crystal & symmetry & system & functional & remark & result \\
\hline
Hg1 Ta3 & Pm-3n, #223 & - & HSE12 & - & average volume per atom 18.3 A^3/atom \\
Al1 Cd1 Cu1 S3 & Cm, #8 & (001) biaxial strain, ε = +2% & DFT-r2SCAN & - & lowest optical phonon frequency at Γ (imaginary shown as negative) 62.02 1/cm \\
Ba2CuO2F & R-3m & +2% biaxial strain in the (0001) plane & DFT-r2SCAN & without LO-TO splitting & top zone-centre optical mode 636 1/cm \\
SrRuCdH6 & R3m & - & DFT-PBEsol & - & lowest optical phonon frequency at Γ (imaginary shown as negative) 90.06 1/cm \\
K2GeCl6 & I4/m & +4.5% shear strain between [100] and [001] & N12 & - & average ε$_{∞}$ 2.849; mean long-wavelength refractive index 1.688 \\
C1 Hf3 N3 Ta1 & P4/mmm, #123 & - & DFT-r2SCAN & - & average volume per atom 11.5 A^3/atom \\
As1 Be4 Na4 P3 & I4mm, #107 & - & MVS & - & theoretical smallest valence-to-conduction band gap at the same k-point 2.270 eV \\
Ge1 Sb1 Te3 & R3m, #160 & -1.6% strain applied along the [1-100] axis & DFT-HSE06 & - & DOS within ~0.2 eV of E$_{F}$ 0.467 states/eV per atom \\
TaN (tantalum mononitride) & I4$_{1}$md, #109 & under biaxial strain of +2.4% in the (001) plane, other dimensions fixed & DFT-r2SCAN & - & elastic strain energy 34.16 meV per atom; mean biaxial stress (tension positive) 20.05 GPa \\
Ag3 Al1 Sn2 Sr6 & C2, #5 & +1% strain applied along the [001] axis & DFT-HSE06 & - & theoretical E$_{gap}$ 0.00 eV \\
Ge1 Ru3 Si2 & P4/mmm, #123 & - & PET-MAD-S 1.6 (machine-learned potential) & - & average volume per atom 12.8 A^3/atom \\
SrZn2GaGe & I4mm & - & DFT-HSE06 & - & elastic stiffness constant C$_{33}$ 117.2 GPa; elastic stiffness constant C$_{44}$ 54.23 GPa; Poisson's ratio from the Hill-averaged bulk and shear moduli 0.187; longitudinal wave velocity of the polycrystalline aggregate 4.499 km/s; transverse wave speed c$_{T}$ in a polycrystalline solid 2.791 km/s; θ$_{D}$ from elastic constants 334.8 K \\